Calculated properties

Within DFT (r2SCAN), the vacancy-oxygen pair (V_Al–O_i) in cubic Zr-Al compound Zr3Al (space group #221) (remark: not checked against measurements) is found to have a formation energy above that of the most favorable O site, at the Zr-rich extreme where the formation energy of a native defect falls to zero of 1.64 eV, a formation energy above that of the most favorable O site, at the Al-rich extreme where the formation energy of a native defect falls to zero of 2.93 eV and a defect formation energy relative to the lowest-energy O site, with chemical potentials halfway between their extremes of 2.29 eV.
Interstitial O next to a vacancy of Al in Al3Ti (space group I4/mmm) (vacancy on the 4d Al site, in a hole beside the vacant site, D022 structure) was studied in DFT (PBEsol) (remark: not checked against measurements), where its formation energy above that of the most favorable O site, at the Al-rich extreme where the formation energy of a native defect falls to zero equals 2.14 eV, its formation energy above that of the most favorable O site, at the Ti-rich extreme where the formation energy of a native defect falls to zero equals 1.16 eV and its defect formation energy relative to the lowest-energy O site, with chemical potentials halfway between their extremes equals 1.48 eV.